First-principles data

Compound  Space group  System  experiment  Theory  Remark  Result
chalcopyrite AlAgS$_{2}$  -  biaxially strained by +2.4% in the (110) plane  unstrained AlAgS2 (chalcopyrite, I-42d): band gap 3.13 eV  DD-RSH-CAM  -  calculated band gap 3.58 eV
CdCuAs  P6$_{3}$mc  in the unit cell of CuZnAs  -  r2SCAN  without LO-TO splitting  highest-frequency Γ mode without LO–TO splitting 254 cm⁻¹
ZnCo$_{2}$ZrHf  Imm2  -  -  PBEsol  -  cell volume per atom 15.1 Å3/atom
SnWNbP  Imm2  -  -  r2SCAN+D3(BJ)-ATM  -  cell volume per atom 17.6 Å3/atom
Sc3HfCu2  P4/mmm  -  -  PET-OMat-S (machine-learned potential)  without LO-TO splitting  highest-frequency Γ mode without LO–TO splitting 209 cm⁻¹
Ca$_{4}$AsSbO  I4mm  biaxially strained by +1.6% in the (100) plane  -  LDA  -  cell volume per atom 23.3 Å3/atom
Al$_{2}$Ti$_{6}$C  P$\bar{6}$2m  -  -  HSE12s  -  calculated band gap 0.00 eV
LiTi$_{2}$  I4/mmm  in the unit cell of Ti$_{2}$Ag  -  r2SCAN  without LO-TO splitting  highest-frequency Γ mode without LO–TO splitting 404 cm⁻¹